First-principles data

We ran DFT (PBEsol) on Sn replacing As (SnAs) in zinc-blende gallium monoarsenide [F-43m, #216] (charge +1, 2 unpaired electrons) (remark: rough, as its electronic state depends on the k-points) and found that its distance from Sn to Ga (the 3 nearest Ga) is 2.57 Å, its stretching force constant between Sn and Ga (the 3 nearest Ga) is 5.5 eV/Å², its distance from Sn to Ga (the 4th nearest Ga) is 2.60 Å and its stretching force constant between Sn and Ga (the 4th nearest Ga) is 6.2 eV/Å².